Computed values

* NiHf₆Te₈ (R3̄, No. 148): r²SCAN B_0 25 GPa
* Co₈Ga₇Ge₅ (P1, No. 1): r²SCAN B_0 135 GPa
* SrCaBN₂Cl (Pnma, No. 62): r²SCAN B_0 58 GPa
* TiVN₂ (R3̄m, No. 166): r²SCAN B_0 270 GPa
* La₃InO₆ (P2₁/c, No. 14): r²SCAN B_0 136 GPa
* Mg₃RhW₄O₁₆ (P1̄, No. 2): r²SCAN+U B_0 144 GPa
* LaNi2Si2O (I4/mmm): r²SCAN B_0 144 GPa
* double perovskite LiLa₂SbO₆: r²SCAN B_0 98 GPa
* Hf₄Zr₁₂C₁₅ (Im3̄m, No. 229): r²SCAN B_0 222 GPa
* Ba₃MgAs₂F₂ (P1̄, No. 2): r²SCAN B_0 38 GPa
* BaSr3(O2)4 (Cmmm): r²SCAN+rVV10 B_0 88 GPa
* Sc₄Hf₄C₇ (P2/m, No. 10): r²SCAN B_0 170 GPa